Simulation summary

compound & case & theory & remark & (0/-2) charge transition level above the a-InGa3Zn2O8 VBM [eV] \\
\hline
interstitial-type O defect near the boundary of non-crystalline HfO2 on non-crystalline InGa3Zn2O8 & 0.4 Å into the amorphous InGa3Zn2O8 from interface 2, bonded to 1 Ga + 1 Hf + 1 O at charge 0, bonded to 1 Ga + 2 Hf + 1 Zn at charge -2 & TASK & one site in one model; the glass itself may hold the carrier; the same calculation in HSE06 missed its lab check & 0.87 \\